Computed values

Compound & Symmetry & System & Theory & Remark & Bulk modulus K [GPa] & observed \\
\hline
Be3CdZn3S7 & R3m & - & PET-OMAD-S (machine-learned potential) & - & 79 & - \\
rhombohedral ScIn2YN4 & No. 160 & - & MACE-MPA-0 (machine-learned potential) & - & 161 & - \\
rhombohedral InGaNAs & No. 160 & - & MACE-MPA-0 (machine-learned potential) & - & 74 & - \\
rhombohedral B2Ga2Al3P7 & No. 160 & - & PET-OMat-S (machine-learned potential) & - & 92 & - \\
rhombohedral Mg2Zn3Al & No. 166 & - & PET-MAD-S 1.6 (machine-learned potential) & - & 63 & - \\
tetragonal MnAgZnIn & No. 99 & - & DFT (PBEsol) & doubtful: it relaxed to a cell whose proportions differ from the given one's by over 8% & 87 & - \\
Cu2Si & Immm & - & PET-OMAD-S (machine-learned potential) & - & 147 & - \\
trigonal MgAgInSn & No. 156 & - & PET-MAD-S 1.6 (machine-learned potential) & - & 48 & - \\
hexagonal YNi2Al & No. 194 & - & DFT (PBEsol) & - & 99 & - \\
tetragonal CdBe2S3 & No. 119 & - & DFT (PBEsol) & - & 83 & - \\
hexagonal TiPtSi & No. 189 & - & DFT-LDA & - & 215 & - \\
hexagonal Nb3CoAl3Ge2 & No. 189 & - & MACE-MPA-0 (machine-learned potential) & - & 197 & - \\
tetragonal ordered Ba0.5Sr0.5F2 & No. 123 & superlattice with a 1 + 1 repeat & PET-MAD-S 1.6 (machine-learned potential) & - & 66 & - \\
CuGa3As2Se2 & P-4m2 & - & DFT (PBEsol) & - & 69 & - \\
NaBaSF & P4/nmm & - & PET-MAD-S 1.6 (machine-learned potential) & - & 42 & - \\
orthorhombic Nb3Ru6MnFe2 & No. 71 & - & PET-OMat-S (machine-learned potential) & - & 225 & - \\
trigonal Al6N3PAs2 & No. 157 & - & PET-OMAD-S (machine-learned potential) & - & 107 & - \\
Hf2ZrRh6Ga3 & Immm & - & PET-MAD-S 1.6 (machine-learned potential) & - & 183 & - \\
rhombohedral BiAlO3 & - & - & DFT (r2SCAN) & - & 140 & - \\
tetragonal ordered CuIn0.5Ga0.5Te2 & No. 121 & - & DFT (PBEsol) & - & 53 & - \\
cubic TiNi4Cu & No. 216 & - & hybrid DFT (HSE06) & - & 195 & - \\
Ta7W & Cmmm & - & SevenNet-l3i5 (machine-learned potential) & - & 202 & - \\
rhombohedral gallium antimonide & No. 166 & - & DFT (PBEsol) & - & 50 & GaSb (F-43m): bulk modulus = 56 GPa (polycrystal, 298 K) \\
MgNb2Ni3 & P4/mmm & - & hybrid DFT (HSE06) & - & 155 & - \\